Within rigid-ion Morse (force field), cubic barium zirconate [Pm-3m] (under 8 GPa pressure, initially orthorhombic Amm2) is found to have an enthalpy relative to the Pm-3m structure of 0.00 meV/atom.
Within PET-OMAD-S (machine-learned potential), In [Cmme] (at 1 GPa) is found to have an enthalpy relative to the Pm-3m structure of -130.8 meV/atom.
NaTaO3 (sodium tantalate) [Pnma] (P = 8 GPa) was studied in PET-MAD-S 1.6+D3(BJ) (machine-learned potential), where its enthalpy relative to the Pm-3m structure equals -69.49 meV/atom.
PbSnO3 (lead metastannate) [P4mm] (P = 4 GPa) was studied in HSE06 (remark: doubtful: it includes the strain energy of another functional's geometry), where its enthalpy relative to the Pm-3m structure equals -19.11 meV/atom.
cubic perovskite strontium zirconate (5 GPa, Pmmm initial configuration) was studied in PBE, where its enthalpy relative to the Pm-3m structure equals 0.00 meV/atom.
SrSnO3 (strontium stannate) [Imma] (P = 2.5 GPa) was studied in PET-MAD-S 1.6 (machine-learned potential), where its enthalpy relative to the Pm-3m structure equals -32.78 meV/atom.
Within PET-OMat-S (machine-learned potential), cubic lead hafnate [Pm-3m] (4 GPa, Pmmm initial configuration) is found to have an enthalpy relative to the Pm-3m structure of 0.00 meV/atom.
Within LAK, PdFe3 [Cmmm] (P = 3 GPa) (remark: doubtful: it includes the strain energy of another functional's geometry) is found to have an enthalpy relative to the Pm-3m structure of -23.24 meV/atom.
tetragonal barium titanate [P4mm] (P = 4 GPa) was studied in PW91, where its enthalpy relative to the Pm-3m structure equals -4.48 meV/atom.
YAlS3 [P63/mmc] (at 2.5 GPa) was studied in r²SCAN, where its enthalpy relative to the Pm-3m structure equals -389.7 meV/atom.